{"compound": "CoAsTe", "space_group": "P213, cubic", "system": "(001) slab, 14.8 Å thick film", "method": "PBEsol", "electron affinity (EA) [eV]": 4.64}
{"compound": "Hg3ZrSe2Br6", "space_group": "P21/c, monoclinic", "system": "(001) slab, 13.5 Å thick film", "method": "PBEsol", "electron affinity (EA) [eV]": 4.35}
{"compound": "double perovskite MgLa2ZrO6", "system": "(010) slab, 8.6 Å thick film", "method": "HISS+SOC", "electron affinity (EA) [eV]": 1.72}
{"compound": "In3AlO6", "space_group": "P-6m2, hexagonal", "system": "(11-20) slab, 5.1 Å thick film", "method": "LDA", "electron affinity (EA) [eV]": 5.20}
{"compound": "YAgSe2", "space_group": "P-421m, tetragonal", "system": "(100) slab, 16.6 Å thick film", "method": "LDA", "electron affinity (EA) [eV]": 4.87}
{"compound": "MoSTe", "system": "substitutional W impurity at the Mo site (8-fold site) in a sheet, 1/12 substitution", "method": "HISS", "electron affinity (EA) [eV]": 3.86}
{"compound": "niobium nitride", "space_group": "I41md, tetragonal", "system": "(110) slab, 5.1 Å thick film", "method": "PBEsol", "electron affinity (EA) [eV]": 2.92}
{"compound": "yttrium(III) selenide", "space_group": "Fddd, orthorhombic", "system": "(001) slab, 6.0 Å thick film", "method": "HISS", "electron affinity (EA) [eV]": 2.81}
{"compound": "KLiS", "system": "(100) film, about 13 Å thick, with Na for the outermost K", "method": "HSE06", "electron affinity (EA) [eV]": 1.72}
{"compound": "HfZrTiS6", "system": "sheet", "method": "r²SCAN", "electron affinity (EA) [eV]": 5.61}
{"compound": "Na4TlI5", "space_group": "Immm", "system": "(100) surface, 9.1 Å film", "method": "PBEsol", "electron affinity (EA) [eV]": 2.24}
{"compound": "GaB2P2Sb", "space_group": "P3m1, trigonal", "system": "(11-20) slab, 7.2 Å thick film", "method": "HLE16", "electron affinity (EA) [eV]": 5.28}